Simulation summary

Task: estimate the PBEsol result for a (110) film of KNa2Sb (about 8 Å thick, with Ag for the outermost Na).
Answer: mean distance to the nearest neighbour 3.095 Å, height between the outermost atoms 6.251 Å and distance from a replaced site to the nearest atom of the rest of the film 2.966 Å

Q: What does r2SCAN give for BPd6Zn2(111) in Fm-3m (13.7 Å film)?
A: The surface energy is 1.4 J/m².

Task: estimate the HSE06 result for the (001) surface of TiTe in Pnma (10.0 Å film).
Answer: calculated band gap 0.0 eV

Task: estimate the HISS+SOC result for marcasite-type Bi2Pt(100) (11.2 Å film).
Answer: work function 4.4 eV

Task: estimate the r2SCAN result for MgSn2(110) in C2/m (12.3 Å film) (remark: doubtful: it includes the strain energy of another functional's geometry).
Answer: surface energy 0.4 J/m²

Task: estimate the SevenNet-l3i5 (machine-learned potential) result for Ru4V5W(101) in P4/mmm (11.7 Å film).
Answer: surface energy 2.3 J/m²

Task: estimate the PBEsol+D3(BJ) result for BaO3Sn2 in Pca21.
Answer: calculated widest gap near the Fermi level 1.494 eV and calculated gap between filled and empty levels 1.494 eV

Q: What does PBEsol give for NbNiPZr in P21/m?
A: The density of states within about 0.2 eV of the Fermi level is 0.790 states/eV per atom, the shear modulus (Hill average) is 103.2 GPa, the Young's modulus (Hill average) is 263.6 GPa, the Poisson's ratio (Hill average) is 0.277, the longitudinal speed of sound in a polycrystal is 6.683 km/s and the transverse speed of sound in a polycrystal is 3.713 km/s.